formula  case  method  remark  standard electrode potential vs SHE [V]
aqueous half-reaction [MoOCl2(OH)2(H2O)]⁻ + e⁻ ⇌ [MoCl2(OH)4]²⁻  -  r2SCAN-D4/SMD//B3LYP-D4 with no outer waters and a literature proton hydration energy  the same calculation in ωB97M-V/SMD missed its lab check; the method's mean absolute error on like measurements is 0.26 V  -1.12
the aqueous half-reaction [VO2(H2O)4]⁺ + H⁺ + e⁻ ⇌ [VO(OH)(H2O)4]⁺  -  r2SCAN-D4/SMD//B3LYP-D4 with no outer waters  the same calculation in ωB97M-V/SMD missed its lab check; the method's mean absolute error on like measurements is 0.26 V  0.52
aqueous half-reaction [VOF2(HF)(H2O)2]⁺ + e⁻ ⇌ [VF3(OH)(H2O)2]  -  LC-ωPBE-D3(BJ)/SMD//B3LYP-D4 with no outer waters and a literature proton hydration energy  the same calculation in ωB97M-V/SMD missed its lab check; the method's mean absolute error on like measurements is 0.44 V  1.93
the aqueous half-reaction [PtCl3(OH)(H2O)2] + 2 e⁻ ⇌ [PtCl3(OH)]²⁻ + 2 H2O  -  ωB97M-V/C-PCM//B3LYP-D4 with no outer waters and a literature proton hydration energy  the same calculation in ωB97M-V/SMD missed its lab check  1.13
the aqueous half-reaction [WO3(OH)]⁻ + 2 H2O + e⁻ ⇌ [WO(OH)5]²⁻  -  PBE0-D3(BJ)/SMD//B3LYP-D4 with no outer waters and a literature proton hydration energy  the same calculation in ωB97M-V/SMD missed its lab check; the method's mean absolute error on like measurements is 0.38 V  -1.97
the aqueous half-reaction [Ru(C6H4O2)(H2O)4]⁺ + e⁻ ⇌ [Ru(C6H4O2)(H2O)4]  ligand, in any protonation state: catecholate  ωB97M-V/SMD//B3LYP-D4 with 12 explicit outer waters  the method's mean absolute error on like measurements is 0.19 V  -0.11
aqueous half-reaction [Sn(C2O4)(OH)2(H2O)2] + 2 H⁺ + 2 e⁻ ⇌ [Sn(C2O4)(H2O)2] + 2 H2O  ligand, in any protonation state: oxalate  ωB97M-V/SMD//B3LYP-D4 with 12 explicit outer waters  the method's mean absolute error on like measurements is 0.19 V  0.16
the aqueous half-reaction [Ru(OH)3(H2O)3]⁺ + e⁻ ⇌ [Ru(OH)3(H2O)3]  -  PBE0-D3(BJ)/SMD//B3LYP-D4 with 12 explicit outer waters  the method's mean absolute error on like measurements is 0.19 V  0.45